{"formula": "Ba-Ca-Ga compound BaCa₂Ga₄", "sg": "Immm", "xc": "DFT-r2SCAN", "average Bader volume per Ba atom [Å³]": 27.8, "average Bader volume per Ca atom [Å³]": 17.2, "average Bader volume per Ga atom [Å³]": 32.9}
{"formula": "Ba-Pt-Zn-Al compound BaPt₂ZnAl", "sg": "I4̄m2", "xc": "DFT-r2SCAN", "average Bader volume per Ba atom [Å³]": 24.1, "average Bader volume per Pt atom [Å³]": 29.4, "average Bader volume per Zn atom [Å³]": 13.8, "average Bader volume per Al atom [Å³]": 8.2}
{"formula": "lanthanum zinc germanide La₅Zn₄Ge", "sg": "P4/mmm", "xc": "DFT-r2SCAN", "average Bader volume per La atom [Å³]": 25.4, "average Bader volume per Zn atom [Å³]": 27.7, "average Bader volume per Ge atom [Å³]": 28.6}
{"formula": "C₁₁H₁₂N₂O₉", "sg": "P1̄", "xc": "r2SCAN+rVV10", "average Bader volume per C atom [Å³]": 8.1, "average Bader volume per H atom [Å³]": 5.2, "average Bader volume per O atom [Å³]": 15.0, "average Bader volume per N atom [Å³]": 6.9}
{"formula": "Ca-Ru-Ag compound Ca₈RuAg₂", "sg": "Cm", "xc": "DFT-r2SCAN", "average Bader volume per Ca atom [Å³]": 22.1, "average Bader volume per Ru atom [Å³]": 62.4, "average Bader volume per Ag atom [Å³]": 59.6}
{"formula": "cesium neptunium oxide Cs₄Np₃O₁₀", "sg": "I4/mmm", "xc": "r2SCAN+U", "average Bader volume per Cs atom [Å³]": 31.3, "average Bader volume per Np atom [Å³]": 15.1, "average Bader volume per O atom [Å³]": 14.5}
{"formula": "Ca-Ni-Ir-Al compound CaNiIr₂Al₄", "sg": "R3̄m", "xc": "DFT-r2SCAN", "average Bader volume per Ca atom [Å³]": 14.9, "average Bader volume per Ni atom [Å³]": 14.4, "average Bader volume per Ir atom [Å³]": 34.7, "average Bader volume per Al atom [Å³]": 8.6}
{"formula": "uranium rhenium carbide UReC₂", "sg": "Pnma", "xc": "DFT-r2SCAN", "average Bader volume per U atom [Å³]": 15.7, "average Bader volume per Re atom [Å³]": 13.6, "average Bader volume per C atom [Å³]": 10.0}
{"formula": "IrAl6Si2", "sg": "P-62m", "xc": "DFT-r2SCAN", "average Bader volume per Ir atom [Å³]": 36.9, "average Bader volume per Al atom [Å³]": 8.2, "average Bader volume per Si atom [Å³]": 28.7}
{"formula": "tantalum aluminum boride Ta₄AlB₁₀", "sg": "P6/mmm", "xc": "DFT-r2SCAN", "average Bader volume per Ta atom [Å³]": 11.5, "average Bader volume per Al atom [Å³]": 4.3, "average Bader volume per B atom [Å³]": 8.5}
{"formula": "KAcPo₂", "sg": "R3̄m", "xc": "r2SCAN+rVV10", "average Bader volume per K atom [Å³]": 23.3, "average Bader volume per Ac atom [Å³]": 28.8, "average Bader volume per Po atom [Å³]": 60.2}
{"formula": "barium palladium gallium arsenide Ba₂Pd₄GaAs₃", "sg": "P4̄m2", "xc": "DFT-r2SCAN", "average Bader volume per Ba atom [Å³]": 24.4, "average Bader volume per Pd atom [Å³]": 20.3, "average Bader volume per Ga atom [Å³]": 16.8, "average Bader volume per As atom [Å³]": 21.3}
{"formula": "Mg-Ag-Ga compound Mg₃Ag₄Ga₄", "sg": "C2/m", "xc": "DFT-r2SCAN", "average Bader volume per Mg atom [Å³]": 6.5, "average Bader volume per Ag atom [Å³]": 22.5, "average Bader volume per Ga atom [Å³]": 21.6}
{"formula": "sodium strontium actinium chloride NaSrAcCl₆", "sg": "P4₂nm", "xc": "r2SCAN+rVV10", "average Bader volume per Na atom [Å³]": 9.4, "average Bader volume per Sr atom [Å³]": 19.0, "average Bader volume per Ac atom [Å³]": 24.9, "average Bader volume per Cl atom [Å³]": 38.3}
{"formula": "MnPd4Sb", "sg": "C2/m", "xc": "DFT-r2SCAN", "average Bader volume per Mn atom [Å³]": 11.1, "average Bader volume per Pd atom [Å³]": 16.8, "average Bader volume per Sb atom [Å³]": 17.2}
{"formula": "YRhGa2", "sg": "Cmcm", "xc": "DFT-r2SCAN", "average Bader volume per Y atom [Å³]": 15.2, "average Bader volume per Rh atom [Å³]": 21.8, "average Bader volume per Ga atom [Å³]": 17.7}
{"formula": "Pd3AuB", "sg": "Amm2", "xc": "DFT-r2SCAN", "average Bader volume per Pd atom [Å³]": 15.6, "average Bader volume per Au atom [Å³]": 18.2, "average Bader volume per B atom [Å³]": 5.8}
{"formula": "V2PdPt3", "sg": "Pmm2", "xc": "DFT-r2SCAN", "average Bader volume per V atom [Å³]": 9.6, "average Bader volume per Pd atom [Å³]": 15.4, "average Bader volume per Pt atom [Å³]": 17.5}
{"formula": "rubidium barium bismuth oxide RbBa₃BiO₆", "sg": "R3̄c", "xc": "DFT-r2SCAN", "average Bader volume per Rb atom [Å³]": 23.1, "average Bader volume per Ba atom [Å³]": 24.8, "average Bader volume per Bi atom [Å³]": 12.6, "average Bader volume per O atom [Å³]": 15.7}
{"formula": "lanthanum palladium indium silicide La₂Pd₄InSi₃", "sg": "P4̄m2", "xc": "DFT-r2SCAN", "average Bader volume per La atom [Å³]": 21.2, "average Bader volume per Pd atom [Å³]": 20.7, "average Bader volume per In atom [Å³]": 18.5, "average Bader volume per Si atom [Å³]": 16.7}
{"formula": "ordered Mg₀.₅Zn₀.₅Pd₇", "sg": "P4/mmm", "xc": "DFT-r2SCAN", "average Bader volume per Mg atom [Å³]": 5.2, "average Bader volume per Pd atom [Å³]": 15.8, "average Bader volume per Zn atom [Å³]": 11.1}
{"formula": "rubidium lithium neptunium bromide RbLiNpBr₅", "sg": "C2/c", "xc": "r2SCAN+U", "average Bader volume per Rb atom [Å³]": 31.0, "average Bader volume per Li atom [Å³]": 4.0, "average Bader volume per Np atom [Å³]": 22.2, "average Bader volume per Br atom [Å³]": 45.3}
{"formula": "Ba8PtAg2", "sg": "C2/m", "xc": "DFT-r2SCAN", "average Bader volume per Ba atom [Å³]": 49.3, "average Bader volume per Pt atom [Å³]": 50.3, "average Bader volume per Ag atom [Å³]": 56.1}
{"formula": "cesium iron oxide CsFeO₄", "sg": "Pnma", "xc": "r2SCAN+U", "average Bader volume per Cs atom [Å³]": 33.5, "average Bader volume per Fe atom [Å³]": 7.5, "average Bader volume per O atom [Å³]": 17.9}